Simulation summary

Calculations on In6AlGaSe8 (space group #111) with HSE06 (remark: doubtful: it includes the strain energy of another functional's geometry) yield an E_mix (ref. In3GaSe4 and In3AlSe4, both I-42m) of 0.032 meV atom⁻¹.